PBEsol gives OsZnF6 (P3, no. 143) a formation enthalpy of -1.79 eV/atom.

MACE-MPA-0 (machine-learned potential) gives MoV2O6 (P4_2/mnm, no. 136) (remark: doubtful: it relaxed to a cell whose proportions differ from the given one's by over 8%) an atomic volume of 11.0 Å^3/atom.

LDA gives Bi_Ge in chalcopyrite ZnGeAs2 (on 1 of 8 sublattice sites) (remark: doubtful: it includes the strain energy of another functional's geometry) an energy of substitution of 1.23 eV.

rVV10 gives a free-standing 2D crystal of OsKOCl4 (C2/m, no. 12) (1L) a theoretical energy band gap of 0.00 eV.

HISS predicts that neutral Pd_i in Ni4Pd3IrSi8 (Cm, no. 8) (supercell size: 32 atoms) has a D(E) averaged from about 0.4 eV below to about 0.4 eV above E_F of 0.200 states/eV per atom.

PBEsol predicts that the (001) surface of MgGa (Cmcm) (10.3 Å film) (remark: doubtful) has a D(E) averaged from about 0.2 eV below to about 0.2 eV above E_F of 0.458 states/eV per atom.

HSEsol gives LaAsS(010) (Pnma, no. 62) (film thickness 9.8 Å) a work function Φ of 4.33 eV.

PBEsol predicts that NaRb2As(10-10) (P6_3/mmc, no. 194) (film thickness 9.3 Å) has an EA of 2.26 eV.

r²SCAN predicts that C_O (site 2 of 2) in Nb4O5 (P4_2/nmc, no. 137) (on 1 of 20 sublattice sites) has an energy of substitution of 5.61 eV.

mBEEF gives Mo3NbS8 (Cm, no. 8) (remark: doubtful: it includes the strain energy of another functional's geometry) a formation enthalpy of -0.88 eV/atom.

HSE06 predicts that PtBa6As2(010) (C2/m, no. 12) (film thickness 4.6 Å) has a VBM depth below vacuum of 2.32 eV.

HSE06 gives TlOsO3(11-20) (R-3, no. 148) (film thickness 10.9 Å) an EA of 4.31 eV.

LDA gives a neutral W vacancy (next to 3 S and 3 Se) in W3MoS6Se2 (P-6m2) (36-atom cell) (remark: doubtful) a total spin magnetic moment of the cell of 0.001 μB.

PBEsol gives a (110) film of Zr2TaFe (about 9 Å thick, with Co for the outermost Fe) a work function Φ of 3.93 eV.

r²SCAN predicts that ordered Ta2W0.5Mo2.5(110) (P4/mmm, no. 123) (film thickness 6.8 Å) has a mean nearest-neighbour distance of 2.721 Å, a distance between the top and bottom atomic planes of the slab of 4.536 Å and a shortest interatomic distance of 2.629 Å.

PBEsol gives neutral Fe_Al in AlFeF6 (P-31c, no. 163) (supercell size: 48 atoms) (remark: doubtful: two programs disagree under PBEsol) a total spin magnetic moment of the cell of 35 μB.

HSE06 gives neutral Va_Al (next to 10 Al and 2 Cu) in Al7Cu (P1, no. 1) (supercell size: 32 atoms) a D(E) averaged from about 0.4 eV below to about 0.4 eV above E_F of 0.301 states/eV per atom.

PBEsol gives Ag3TeSeS2F (Cm, no. 8) a median photon energy hν for optical transitions of 3.397 eV and an orientationally averaged effective hole mass (harmonic average) of 0.741 m0.

SevenNet-0 (machine-learned potential) gives Sc2SbSe (Pnma) a formation enthalpy of -1.38 eV/atom.

LDA predicts that BiSc2SbO8(100) (Cmmm, no. 65) (film thickness 10.0 Å) has a theoretical energy band gap of 0.00 eV.

PBEsol gives Cu2SiSe4(101) (I-42m, no. 121) (film thickness 9.5 Å) a surface energy γ of 0.35 J/m2.

HSE06 gives neutral Va_S (site 1 of 3) in Zn2Hg2S3Se (Pm, no. 6) (supercell size: 32 atoms) a theoretical largest energy gap near the Fermi level of 1.919 eV and a theoretical energy of the lowest unoccupied state relative to the highest occupied state of 1.919 eV.

PET-OMat-S (machine-learned potential) predicts that ordered PbSe0.5Te0.5(100) (I4_1/amd, no. 141) (film thickness 12.6 Å) has a surface energy γ of 0.10 J/m2.

HSE06 gives In2Cu2MgS5 (Cm, no. 8) a theoretical minimum direct energy gap of 1.308 eV.

PBEsol gives K substituting for Ba in BaSe2S (P-421m) (1 in 8) an energy of substitution of 2.83 eV.

HSE12s predicts that Ta8Pt (Fmmm) has a D(E) averaged from about 0.4 eV below to about 0.4 eV above E_F of 0.722 states/eV per atom.

N12 predicts that neutral Pd_Cu in Al3CuPd2 (P-3m1, no. 164) (supercell size: 36 atoms, reference: pure elements) (remark: doubtful: it includes the strain energy of another functional's geometry) has a ΔE_f of -1.32 eV.

SCAN+rVV10 gives Zn2HgS2Se(11-20) (P3m1, no. 156) (film thickness 7.9 Å) (remark: doubtful: it includes the strain energy of another functional's geometry) a surface energy γ of 0.43 J/m2.

r²SCAN+SOC gives Ag substituting for Hf (13-fold site) in Hf5Te4 (I4/m) (1 in 15) a D(E) averaged from about 0.4 eV below to about 0.4 eV above E_F of 0.576 states/eV per atom.

PBEsol gives Pd9MnNb2 (P4/mmm, no. 123) a D(E) averaged from about 0.4 eV below to about 0.4 eV above E_F of 0.632 states/eV per atom, a spin polarization around the Fermi energy of 3.97 % and a largest on-site spin moment of 4.170 μB.

r²SCAN+SOC gives InIr2W (P4/mmm, no. 123) a D(E) averaged from about 0.2 eV below to about 0.2 eV above E_F of 0.448 states/eV per atom and a mean carrier speed at the Fermi energy of 6.590 10⁵ m/s.

r²SCAN gives Zn4PdPt3Ca2 (C222, no. 21) a D(E) averaged from about 0.4 eV below to about 0.4 eV above E_F of 0.282 states/eV per atom.